Crystal & System & Functional & Remark & Isotropic part of the ¹¹⁵In hyperfine interaction [MHz] & Axial component of the ¹¹⁵In hyperfine tensor, (A∥ − a$_{iso}$)/2 [MHz] \\
\hline
cubic In$_{2}$O$_{3}$ & oxygen–indium divacancy ($\mathrm{v_{O}}$–$\mathrm{v_{In}}$), charge 0, spin 1/2, on the In site with 6 O at a mean 2.19 Å, about C1 symmetry, nucleus: In with 6 O at 2.09 to 2.22 Å, 2.17 Å from the atom with the most spin & PBEsol on HSE06 geometries & this charge is never the stable one; the isotropic part lacks core polarization & -115 & -2.44 \\